Computed values

triclinic B3KO6Zn (P-1, #2), V_O[0] (site 6 of 6), 44-atom cell, from the pure elements
functional: r2SCAN meta-GGA
formation enthalpy: 6.21 eV

cubic HLaO (F-43m, #216), V_O[0], 24-atom cell, from the pure elements
functional: PBEsol+D3
remark: doubtful: it includes the strain energy of another functional's geometry
formation enthalpy: 6.58 eV

monoclinic Ca5MnSe6 (C2/m, #12), V_Ca[0] (site 1 of 3), 36-atom cell, from the pure elements
functional: SevenNet-0 (machine-learned potential)
formation enthalpy: 4.45 eV

trigonal AsHfSbZr (P-3m1, #164), Sb_i[0], 32-atom cell, from the pure elements
functional: SOGGA11
remark: doubtful: it includes the strain energy of another functional's geometry
formation enthalpy: 5.10 eV

hexagonal Ge4Ni7 (P-6m2, #187), V_Ge[0] (10-fold site), 33-atom cell, Ni-rich
functional: HSE06 hybrid DFT
remark: doubtful: it includes the strain energy of another functional's geometry
formation enthalpy: 1.02 eV

orthorhombic B4Mn2Mo (Immm, #71), B_Mn[0], 35-atom cell, from the pure elements
functional: PET-OMat-S (machine-learned potential)
formation enthalpy: 2.95 eV

hexagonal Cr3SiZr2 (P63/mmc, #194), V_Zr[0], 36-atom cell, from the pure elements
functional: r2SCAN meta-GGA
formation enthalpy: 3.72 eV

Y2IrNiB2N2 (P-4m2), neutral Y interstitial, 32-atom cell, from the pure elements
functional: DFT (PBEsol)
formation enthalpy: 7.98 eV